Calculated properties

- gaseous As(SiH3)3, name: tris(silyl)arsine: G0W0@ωB97X-D3(BJ)//ωB97X-D3(BJ) (remark: not checked against measurements) BE of occupied level 8 (levels counted from the highest, degeneracies grouped) 20.4 eV
- gaseous SbCl2(OiPr), name: dichloro(isopropoxo)antimony: G0W0@ωB97X-D3(BJ)//ωB97X-D3(BJ) (remark: not checked against measurements) BE of occupied level 8 (levels counted from the highest, degeneracies grouped) 12.9 eV, BE of occupied level 9 (levels counted from the highest, degeneracies grouped) 13.7 eV, BE of occupied level 10 (levels counted from the highest, degeneracies grouped) 13.8 eV, BE of occupied level 11 (levels counted from the highest, degeneracies grouped) 13.8 eV, BE of occupied level 12 (levels counted from the highest, degeneracies grouped) 15.1 eV, BE of occupied level 13 (levels counted from the highest, degeneracies grouped) 15.5 eV
- gaseous InH2Ph, name: dihydrido(phenyl)indium: G0W0@ωB97X-D3(BJ)//ωB97X-D3(BJ) (remark: not checked against measurements) BE of occupied level 8 (levels counted from the highest, degeneracies grouped) 14.4 eV, BE of occupied level 9 (levels counted from the highest, degeneracies grouped) 14.9 eV, BE of occupied level 10 (levels counted from the highest, degeneracies grouped) 15.4 eV, BE of occupied level 11 (levels counted from the highest, degeneracies grouped) 17.1 eV, BE of occupied level 12 (levels counted from the highest, degeneracies grouped) 19.3 eV, BE of occupied level 13 (levels counted from the highest, degeneracies grouped) 23.2 eV
- gaseous SnCl2(NH3), name: amminedichlorotin: G0W0@ωB97X-D3(BJ)//ωB97X-D3(BJ) (remark: not checked against measurements) BE of occupied level 8 (levels counted from the highest, degeneracies grouped) 18.6 eV, BE of occupied level 9 (levels counted from the highest, degeneracies grouped) 23.8 eV, BE of occupied level 10 (levels counted from the highest, degeneracies grouped) 29.6 eV
- gaseous ZnMe(dmp), name: (3-dimethylaminopropyl)(methyl)zinc: G0W0@ωB97X-D3(BJ)//ωB97X-D3(BJ) (remark: not checked against measurements) BE of occupied level 8 (levels counted from the highest, degeneracies grouped) 13.7 eV, BE of occupied level 9 (levels counted from the highest, degeneracies grouped) 14.4 eV, BE of occupied level 10 (levels counted from the highest, degeneracies grouped) 14.4 eV, BE of occupied level 11 (levels counted from the highest, degeneracies grouped) 14.7 eV, BE of occupied level 12 (levels counted from the highest, degeneracies grouped) 15.4 eV, BE of occupied level 13 (levels counted from the highest, degeneracies grouped) 15.4 eV